Compound & System & Method & Remark & Ionisation energy (face with the higher vacuum level) [eV] & Ionisation energy (face with the lower vacuum level) [eV] & Electron affinity (face with the higher vacuum level) [eV] & Electron affinity (face with the lower vacuum level) [eV] & Computed band gap (counting any surface states) [eV] \\
\hline
a free-standing (111) film of 4 cation layers cut from non-polar orthorhombic (Pbcn) Hf0.5Zr0.5O2 & indexed on a 4.9 × 5.7 × 5.2 Å cell, Hf and Zr in alternate planes, bare & one-shot HSE06 on r²SCAN+rVV10 orbitals and geometries & not checked against measurements; it may have no barrier to the lower form; only metastable; the k-mesh can miss a band edge & 7.79 & 7.67 & 2.29 & 2.17 & 5.50 \\